HSE06 run on strontium dinitrate in Pa-3, No. 205 finished: computed Eg^dir = 5.87 eV
HSE06 run on BiSbO3 in P2_1/c, No. 14 finished: computed Eg^dir = 3.37 eV, computed Eg (with SOC) = 3.22 eV
HSE06+D3 run on ThSn2S4 in I4/mmm, No. 139 finished: computed Eg^dir = 1.43 eV, computed Eg (with SOC) = 0.41 eV, mass density = 5.96 g/cm³, energy relative to competing phases = 124 meV per atom
r2SCAN run on Ca2Hf3O8 in C2/m, No. 12 finished: computed Eg^dir = 4.87 eV
HSE06 run on SrMg2N2 in P-3m1, No. 164 finished: computed Eg^dir = 2.97 eV, computed Eg (with SOC) = 2.96 eV
HSE06+D3 run on LuBiO4 in P4/nbm, No. 125 finished: computed Eg^dir = 2.45 eV, computed Eg (with SOC) = 2.43 eV, mass density = 10.10 g/cm³, energy relative to competing phases = -10 meV per atom
HSE06 run on BiSiS3 in R-3, No. 148 finished: computed Eg^dir = 1.79 eV
r2SCANh run on Li2MoN2 in P6_3/mmc, No. 194 finished: computed Eg^dir = 2.43 eV, computed Eg (with SOC) = 1.07 eV, mass density = 5.32 g/cm³, energy relative to competing phases = 16 meV per atom
r2SCANh run on LiLa2AgO4 in P4/mmm, No. 123 finished: computed Eg^dir = 3.28 eV, computed Eg (with SOC) = 1.89 eV, mass density = 6.35 g/cm³, energy relative to competing phases = 126 meV per atom
HSE06 run on BaGeSi5N8 in Cc finished: computed Eg^dir = 4.71 eV, computed Eg (with SOC) = 4.65 eV, mass density = 4.18 g/cm³, energy relative to competing phases = 17 meV per atom
HSE06 run on Cu2CdSnTe3S in Cm finished: computed Eg^dir = 0.73 eV, computed Eg (with SOC) = 0.59 eV
HSE06 run on CaTi4Sn3O12 in Pmmn, No. 59 finished: computed Eg^dir = 2.81 eV